Crystal & Symmetry & Case & Theory & Remark & Total spin moment m$_{s}$ of the cell [μB] & Maximum site-projected spin moment [μB] \\
\hline
NaAsS$_{2}$ & Cc, No. 9 & neutral Na-site vacancy, 32-atom host supercell & DD-RSH-CAM & doubtful & 0.500 & 0.086 \\
PtKRbTe$_{2}$ & Imm2, No. 44 & neutral Pt-site vacancy, 40-atom host supercell & r2SCAN & - & 1.999 & 0.234 \\
ZnPdLa$_{2}$O$_{6}$ & R-3, No. 148 & neutral La-site vacancy, 30-atom host supercell & r2SCAN & - & 2.999 & 0.523 \\
cinnabar (HgS) & P3221 & Re substituting for Hg, 1 in 12 & DSH & - & 1 & 0.994 \\
ordered BeS$_{0.5}$Se$_{0.5}$ & I-42d, No. 122 & As atom occupying a S lattice site, 1 of 8 replaced & LDA & doubtful & 0.333 & 0.074 \\
KO2Cl & Cmcm & P substituting for O, 6.25% P & r2SCAN+D3(BJ) & - & 1 & 0.303 \\
VAgSrO$_{4}$ & P2$_{1}$/m, No. 11 & neutral Ag-site vacancy, 28-atom host supercell & rMS-RPBEl & - & 0.999 & 0.198 \\
K3Ta2BiO9 & P-3m1 & Zr substituting for Ta, 1 in 4 & mBEEF & doubtful: the moment doesn't fit the electron count, so bands are partly filled on this k-mesh & 0.541 & 0.074 \\
ZnRuSc$_{4}$ & P4/mmm, No. 123 & neutral Ru-on-Sc antisite defect (4-fold site), 24-atom host supercell & r2SCAN & doubtful: the moment doesn't fit the electron count, so bands are partly filled on this k-mesh & 1.77 & 0.747 \\
ordered Hf$_{0.2}$Zr$_{0.8}$Se$_{2}$ & C2/m, No. 12 & neutral Se-site vacancy (site 1 of 5), 30-atom host supercell & HSE06+D3(BJ) & doubtful & 0.500 & 0.059 \\
cubic SrTiO3 & Pm-3m & Zr substituting for Sr, 25% Zr & r2SCAN & doubtful: the cells may differ in a second way, such as a distortion that only some of them made, so their differences needn't come from the stated change & 2 & 0.369 \\
NaCsPH & P3m1, No. 156 & Mg atom occupying a Na lattice site, 1 of 9 replaced & PBEsol+D3(BJ) & - & 0.926 & 0.261 \\
AlSb (aluminum antimonide) & - & Cr atom occupying an Al lattice site, 1 of 16 replaced & HSE06 & - & 3 & 3.669 \\
fergusonite LuNbO4 & C2/c & P substituting for O (4-fold site), 6.25% P & r2SCAN+D3(BJ)-ATM & - & 1 & 0.458 \\
Cs2RuCl2Br4 & I4/mmm & neutral Cl-on-Br antisite, 36-atom cell & r2SCAN & - & 8 & 1.482 \\
Zn2CrAl3O8 & R-3m & neutral Cr-on-Zn antisite, 28-atom cell & rSCAN & - & 10 & 3.625 \\
CaTiP2O8 & C2/m & neutral missing P atom, 36-atom simulation cell & r2SCAN & - & 1 & 0.309 \\
BiTaO$_{4}$ (bismuth tantalate) & P-1, No. 2 & Ni atom occupying a Bi lattice site (site 2 of 2), Ni doping level: 12.5% & r2SCAN+rVV10 & - & 1 & 0.775 \\
delafossite CuInO2 & R-3m & As substituting for O, 1 in 14 & r2SCAN & - & 1 & 0.158 \\
Zn$_{5}$Be$_{5}$S$_{8}$Te$_{2}$ & Cm, No. 8 & Au atom occupying a Zn lattice site (site 3 of 5), 1 of 10 replaced & PBEsol & doubtful & 0.280 & 0.037 \\
NiCuK$_{2}$F$_{6}$ & I4/mmm, No. 139 & Ba atom occupying a K lattice site, 1 of 6 replaced & SCAN+rVV10 & - & 8 & 1.746 \\
IrCa$_{4}$O$_{6}$ & R-3c, No. 167 & Si atom occupying an O lattice site, 1 of 24 replaced & PBEsol & - & 1.998 & 0.368 \\
In$_{5}$CuS$_{4}$Se$_{4}$ & P-42m, No. 111 & neutral Se-on-In antisite defect (next to 4 Se), 28-atom host supercell & PBEsol & doubtful & 0.333 & 0.078 \\
Cs$_{2}$SCl$_{4}$Br$_{2}$ & I4/mmm, No. 139 & Se atom occupying a Br lattice site, 1 of 8 replaced & PBEsol & - & 1 & 0.435 \\